TiNbPt6 (space group P4/mmm)
functional: mBEEF
electronic density of states near the Fermi level (within about 0.4 eV): 0.925 states/eV per atom

BaCaIrGa (space group R3m), neutral gallium-on-iridium antisite defect (GaIr), 28-atom cell, from the pure elements
functional: SCAN+rVV10
remark: doubtful: it includes the strain energy of another functional's geometry
E_f: 0.36 eV

Mg2PtSn (space group P4/mmm)
functional: r²SCAN
electronic density of states near the Fermi level (within about 0.4 eV): 0.342 states/eV per atom

Pd2Ni3GeSi3 (space group Amm2), neutral vacancy on the nickel sublattice (VNi) (site 2 of 2), 36-atom cell
functional: HISS
electronic density of states near the Fermi level (within about 0.4 eV): 0.247 states/eV per atom

In2Ga2N3As (space group Cm), neutral interstitial fluorine atom (F(i)), 32-atom cell
functional: PBEsol
electronic density of states near the Fermi level (within about 0.4 eV): 0.074 states/eV per atom

WRhPt (space group I4mm), (100) surface plane, 4.1 Å film
functional: r²SCAN
electronic density of states near the Fermi level (within about 0.2 eV): 0.846 states/eV per atom

NbWMo2C2 (space group P21), (001) surface plane, 12.1 Å film
functional: PBEsol
electronic density of states near the Fermi level (within about 0.2 eV): 0.668 states/eV per atom

Sr3Mg4La (space group P4/mmm), Na substituting for Sr (8-fold site), 1 in 12
functional: PET-OMAD-S (machine-learned potential)
energy of substitution: 0.51 eV